DFT results

Crystal & System & Method & Remark & Result \\
\hline
CH$_{3}$NH(ads) → CH$_{3}$N(ads) + H(ads) on the Mo(110) surface & - & RPBE//rev-vdW-DF2 & not checked against measurements & reaction energy with each species adsorbed separately -0.96 eV \\
Mo(HBr)(NH$_{2}$)Br$_{3}$* → Mo(NH$_{2}$)Br$_{3}$* + HBr* on the Mo/N-terminated β-Mo$_{2}$N(001) surface & - & RPBE//rev-vdW-DF2 & this method puts whole depositions too far uphill & reaction energy with each species adsorbed separately -0.12 eV \\
β-Si$_{3}$N$_{4}$(0001) slab carrying 6.0 OH and 6.0 NH surface groups per nm² & reaction O-H* + HfCp(OMe)3 → O-Hf(C5H5)(OMe)2* + MeOH (HfCp(OMe)3 = (cyclopentadienyl)trimethoxohafnium), 1.50 nm² supercell & r2SCAN+rVV10 & not checked against measurements; the slab has a lower form & reaction energy with the products still adsorbed, referenced to the separated reactants -1.66 eV; reaction energy including product desorption, relative to the separated reactants -0.94 eV; energy cost of desorbing the volatile by-product 0.72 eV \\
surface reaction C$_{2}$H$_{2}$* + O* ⟶ CHC* + OH* on the Ir(111) slab & - & rev-vdW-DF2 & not checked against measurements & reaction energy with each species adsorbed separately 0.82 eV \\